Calculated properties

Formula; Symmetry; System; Method; Defect's acceptor level, above the valence-band top [eV]; Defect's deepest level, from the nearer band edge [eV]
Bi3Rh3W5O24; P1, No. 1; niobium substitutional on tungsten (Nb_W); r2SCAN, against HSE06's band edges; 0.51; 0.51
RbLaSe2; R-3m, No. 166; arsenic substitutional on selenium (As_Se); r2SCAN, against HSE06's band edges; 1.48; 1.48
Rb2Sn2O3; R-3m, No. 166; nitrogen substitutional on oxygen (N_O); r2SCAN, against HSE06's band edges; 0.65; 0.65